First-principles data

- HfTiN2BrCl (Pm): HSE06 (remark: doubtful: it includes the strain energy of another functional's geometry) mixing energy relative to HfTiN2Cl2 and HfTiN2Br2 in the P21/m structure 2.085 meV atom⁻¹